hydroxylated α-cristobalite SiO2(101) with 4.9 single silanols per nm², reaction O-Ni(C5H5)* + H2O + H2O → O-Ni(OH)* + CpH + H2O (co-reactant's ligand exchange; following O-H* + NiCp2 → O-Ni(C5H5)* + CpH; the grafted Ni is bonded to one O of the surface), periodic surface cell, 1.63 nm² by transition-state theory on rev-vdW-DF2//r2SCAN+rVV10 (remark: r2SCAN+rVV10 missed its lab check on barriers; a higher saddle may lie on the way; a spin crossing wasn't calculated; the path was followed in a higher electronic state; the products lie above the transition state) → lg(k/s⁻¹), adsorbed state → TS, at 100 °C -4.1, lg(k/s⁻¹), adsorbed state → TS, at 200 °C -0.7, lg(k/s⁻¹), adsorbed state → TS, at 300 °C 1.4, lg(k/s⁻¹), adsorbed state → TS, at 400 °C 3.0